{"formula": "aluminum- and hydrogen-doped tetragonal HfO2 (space group P42/nmc) with Al on 6.25% of the cation sites and H on 3.12% of the anion sites", "case": "fully relaxed, single Hf30Al2O62H2 SQS", "xc": "DFT-LDA", "remark": "the same calculation in r2SCAN+rVV10 missed its lab check; the tetragonal cell is distorted, and is tetragonal only on average; the cell is held, and may deform if free; functionals disagree widely", "mean static relative permittivity at constant strain": 33.6, "smallest principal static relative permittivity, strain-clamped": 20.4, "ε2^S (static, ε1^S ≤ ε2^S ≤ ε3^S, principal values)": 34.3, "largest principal low-frequency dielectric constant, clamped (fixed strain)": 46.3}
{"formula": "wurtzite aluminium nitride", "case": "Au at the Al position, total magnetization (μB): 1 for q = -1, 0 for q = -2", "xc": "HSE", "remark": "the carrier changes its orbital on the way; such barriers missed their lab check, and real ones can be far lower", "classical barrier to electron trapping by the defect in charge state -1, from configuration-coordinate curves [eV]": 1.85, "Eb (Marcus), electron capture, q = -1 [eV]": 1.72, "Marcus barrier for hole capture in charge state -2 [eV]": 1.54}
{"formula": "polar orthorhombic (Pca21) Hf0.5Zr0.5O2 with La on 3.12% of the cation sites and P on 3.12% of the cation sites", "case": "stress-free, one quasi-random Hf15Zr15LaPO64 cell", "xc": "r2SCAN+rVV10", "remark": "not checked against measurements", "direction-averaged optical permittivity": 4.81}
{"formula": "amorphous mixed oxide of indium, gallium and zinc in the atomic proportions 1:1:4", "case": "O atom (bonded to 1 In and 3 Zn; 3.97 Å from the defect) at an O vacancy with one H 3.8 Å away (charge -1; as H on metal; the missing O was bonded to 1 In, 1 Ga and 2 Zn; the metals nearest to the vacant site are Zn at 1.6 Å, In at 1.6 Å, Zn at 2.1 Å, Zn at 2.4 Å and Ga at 2.9 Å)", "xc": "r²SCAN", "remark": "not checked against measurements; a learned potential made the glass; it may ionize in a larger cell; metals trap two of the electrons, and in HSE06 such forms are almost never as stable as charge +1; without the cell's charged background, about 0.2 eV higher per unit of positive charge; with the core hole its sign may differ", "O 1s binding energy shift in the initial-state approximation, relative to the O mean in the pristine film [eV]": -0.38, "initial-state contribution to the O 1s binding energy shift, referenced to the same atom with no defect present [eV]": 0.02}
{"formula": "[Rh(C2H3N3)(OH)(H2O)4]²⁺(aq)", "case": "octahedral, singlet, ligand bound by 1 ring N, protonated at ring N; ligand, in any protonation state: 1,2,4-triazole", "xc": "ωB97M-V/SMD//B3LYP-D4 with no outer waters", "Wiberg bond order between rhodium and the coordinated ring nitrogen": 0.49, "rhodium–hydroxo Wiberg bond order (WBO)": 0.61, "lowest Rh–OH2 Wiberg bond index": 0.24, "maximum Rh–OH₂ Wiberg bond index": 0.36}
{"formula": "N on O's site with added H near the interface of amorphous Al2O3 on amorphous InGaZn4O7", "case": "2.2 Å into the amorphous InGaZn4O7 from interface 1", "xc": "HSE", "remark": "one site in one model; the passivant doesn't stay bonded at the defect; its depth differs with its charge", "total spin magnetisation in charge state +1 [μ_B]": 1, "max. Hirshfeld spin per atom (N, q = +1) [μ_B]": 0.70}
{"formula": "ZrN (zirconium(III) nitride)", "sg": "Fm-3m, #225", "case": "free-standing [110] nanowire (d = 1.07 nm), 24-atom Zr12N12 repeat unit, axial transport at 300 K", "xc": "PBEsol on rescaled r2SCAN geometries", "remark": "not checked against measurements; another spin state competes", "Sharvin conductance at a Fermi-level offset of -0.2 eV [G₀]": 4.72, "Sharvin conductance at a Fermi-level offset of -0.1 eV [G₀]": 5.79, "Sharvin conductance at a Fermi-level offset of +0.1 eV [G₀]": 4.94, "Sharvin conductance at a Fermi-level offset of +0.2 eV [G₀]": 4.80}
{"formula": "cleavage of the ring SiH(OH)(SiH2)5 at its SiH(OH)-SiH2 Si-Si bond by HF2⁻ in water, as a cluster model for amorphous silicon", "case": "explicit solvation by 3 further H2O, 1 mol dm⁻³ etchant, by an associative mechanism", "xc": "PBE0-D3(BJ)/SMD//B3LYP-D4", "remark": "this method missed its lab check", "Δ‡G at 25 °C (greatest increase from the reactants or any preceding local minimum) [kJ mol⁻¹]": 58.1, "common logarithm of the transition-state theory (TST) rate per bond per second in 1 molar etchant at 25 °C": 2.6}
{"formula": "I transfer to the surface, SiI3OC(CH3)(CHC(CH3)(O))* → SiI2OC(CH3)(CHC(CH3)(O))* + I*, on Co/Si-terminated CoSi2(110)", "xc": "harmonic transition-state theory on optB88-vdW//rev-vdW-DF2", "remark": "the same calculation in rev-vdW-DF2 missed its lab check on barriers; the saddle has no imaginary mode on a rigid slab", "log10 kb (s⁻¹ per site, unit coverages) at 300 °C": -1.7, "log10 of the reactive sticking coefficient at 300 °C": 0.0}
{"formula": "hydroxylated m-HfO2(-111) slab carrying 2.3 terminal OH and 2.3 bridging OH groups per square nanometre", "case": "reaction O-H* + SiBr4 → O-SiBr3* + HBr (first ligand exchange), computational cell spanning 1.31 nm^2", "xc": "RPBE//r2SCAN+rVV10", "remark": "r2SCAN+rVV10 missed its lab check on barriers; a higher saddle may lie on the way; a lower path may exist", "energy barrier relative to the adsorbed reactants [eV]": 0.84, "energy of the transition state with respect to the infinitely separated reactants [eV]": 1.59, "Ea,rev (from adsorbed products) [eV]": 0.39, "overall ΔE‡ including the desorption step (greatest rise from any state to any that follows it) [eV]": 1.59}
{"formula": "4H-SiC(0001) with one Si–H bond at every outermost Si atom", "case": "band of the symmetric N-C stretch of CH3 bonded to N (mixed with the rock of CH3 bonded to N; 3 modes per cell) at the reacting site after the step Si-H* + Hf(NMe2)4 → Si-Hf(NMe2)3* + HNMe2, slab model with a cell area of 1.0 nm²", "xc": "GGA-PBEsol", "remark": "not checked against measurements; the product may have lower forms", "infrared intensity per cell for polarization perpendicular to the surface [km/mol]": 12}
{"formula": "theta-Al2O3", "sg": "C2/m", "case": "Cl migration by the interstitial mechanism, path: the lowest for long-range travel along one line, charge +1", "xc": "GGA-PBEsol", "remark": "a rival form or path lies close; not checked against measurements", "pressure derivative of the migration barrier, dE_m/dP [Å^3]": -1.0, "rate of change of the diffusion barrier with equibiaxial tensile strain in the (001) plane [meV/%]": 46, "dE_m/dε (uniaxial stress ∥ [100], tensile ε > 0) [meV/%]": -76}